formula; theory; remark; result
surface reaction CCHCCHCO_ads → CHCCHC_ads + CO_ads over Ru(0001); harmonic transition-state theory on rev-vdW-DF2; this method missed its lab check on barriers; "log10 of the forward rate constant in s⁻¹ (200 °C) 4.0; log10 of the forward rate constant in s⁻¹ (300 °C) 5.7; log10 of the forward rate constant in s⁻¹ (400 °C) 7.0; log10 of the backward rate constant in s⁻¹ (300 °C, per site at unit coverages) 0.4"
CF₃CO(ads) → CF₂CO(ads) + F(ads) on the Ir(211) surface; harmonic transition-state theory on optB88-vdW//rev-vdW-DF2; the same calculation in rev-vdW-DF2 missed its lab check on barriers; "log10 of the forward rate constant in s⁻¹ (200 °C) 1.7; log10 of the forward rate constant in s⁻¹ (300 °C) 3.7; log10 of the forward rate constant in s⁻¹ (400 °C) 5.2; log10 of the backward rate constant in s⁻¹ (300 °C, per site at unit coverages) 2.9"
reaction C2* → 2 C* on Si-terminated MnP-type RhSi(011) (axes b < a < c); harmonic transition-state theory on RPBE//rev-vdW-DF2; the surface itself rearranges; "log10 of the forward rate constant in s⁻¹ (200 °C) -15.2; log10 of the forward rate constant in s⁻¹ (300 °C) -10.3; log10 of the forward rate constant in s⁻¹ (400 °C) -6.8; log10 of the backward rate constant in s⁻¹ (300 °C, per site at unit coverages) 0.8"
reaction SiCl2N(C(CH3)(NCH3))(CH3)* → SiClN(C(CH3)(NCH3))(CH3)* + Cl* on Sc/Si-terminated ScSi(010) (axes c < a < b); harmonic transition-state theory on r2SCAN+rVV10//rev-vdW-DF2; the same calculation in rev-vdW-DF2 missed its lab check on barriers; "log10 of the forward rate constant in s⁻¹ (200 °C) 10.5; log10 of the forward rate constant in s⁻¹ (300 °C) 10.8; log10 of the forward rate constant in s⁻¹ (400 °C) 11.0"